First-principles data

Task: estimate the r2SCAN result for CaInO$_{2}$Br [C2/m].
Answer: mean electron mass 0.37 electron masses

Q: What does PBEsol give for InGa3As2Sb2 [R3m] (+3% biaxial strain in the (11-20) plane, other dimensions held) (remark: without LO-TO splitting)?
A: The top optical phonon is 230 cm⁻¹.

Q: What does r2SCAN give for Pt$_{5}$InAl$_{4}$ [P4/mmm]?
A: The energy of formation is -0.90 eV per atom.

Q: What does PBEsol give for ZrGeO$_{4}$ [I$\bar{4}$m2]?
A: The elastic constant C33 is 257.0 GPa, the elastic constant C44 is 39.82 GPa, the Poisson's ratio (Hill average) is 0.361, the longitudinal speed of sound in a polycrystal is 7.071 km/s, the transverse speed of sound in a polycrystal is 3.297 km/s and the elastic Debye temperature is 476.9 K.

Task: estimate the PET-OMAD-S (machine-learned potential) result for Cd$_{3}$Zn$_{3}$S$_{2}$Te$_{4}$ [Cm] (biaxially strained by +0.5% in the (001) plane).
Answer: lowest optical phonon at the zone centre (negative if imaginary) 22.10 cm⁻¹

Q: What does r2SCAN give for Ca3W2N6 [I4/mmm]?
A: The volume is 13.5 Å³ per atom.

Q: What does PBEsol give for KNa$_{2}$BiBr$_{6}$ [R3] (biaxially strained by +1.6% in the (0001) plane)?
A: The computed smallest direct gap is 3.632 eV.

Q: What does HSE06 give for cubic double perovskite Sr$_{2}$AlTaO$_{6}$ (biaxially strained by +2% in the (110) plane)?
A: The computed band gap is 5.02 eV.

Task: estimate the PBEsol result for MnHgSe$_{2}$ [R$\bar{3}$m].
Answer: net moment 0.66 μB per atom

Q: What does PBEsol+D3 give for Rb$_{4}$AuHCl$_{2}$ [P2/m]?
A: The computed band gap is 2.44 eV.

Task: estimate the PBEsol result for Cu2STe [P-4m2] (+1.6% biaxial strain in the (100) plane).
Answer: density of states within about 0.2 eV of the Fermi level 0.625 states/eV per atom, mean Fermi velocity 4.700 10⁵ m/s, Drude plasma energy (mean over directions) 4.784 eV, resistivity times mean free path, ρλ (mean over directions) 12.43 10⁻¹⁶ Ω m², energy relative to the unstrained cell 2.856 meV/atom and mean in-plane stress, positive in tension 1.252 GPa

Task: estimate the GW (G0W0@HSE06) result for K2CaTiS4 [P2/m].
Answer: computed band gap 2.06 eV